{"formula": "KB6", "sg": "Pm-3m", "xc": "DFT (r2SCAN)", "mean atomic volume [Å³/atom]": 10.7}
{"formula": "MgMn2F6", "sg": "R-3", "xc": "r²SCAN+U", "mean atomic volume [Å³/atom]": 15.0}
{"formula": "perovskite CaMoO3", "xc": "DFT (r2SCAN)", "width of the transparency window above the lowest plasmon [eV]": 1.34, "spectral width of the hyperbolic region [eV]": 1.03, "CIE 1976 a,b chroma": 62, "lightness in CIE L*a*b* colour space": 65, "a* (redness/greenness)": 3, "color coordinate b*": 62}
{"formula": "TiSb2", "sg": "I4/mcm", "xc": "DFT (r2SCAN)", "formation enthalpy [eV per atom]": -0.42}